Q: What does LDA give for Zn5HgS6 (zinc mercury sulfide) (space group P1) (remark: doubtful: the cell and its end members may not have kept one structure)?
A: The enthalpy of mixing ΔH_mix from the P3221 end members HgS and ZnS is 20.26 meV/atom.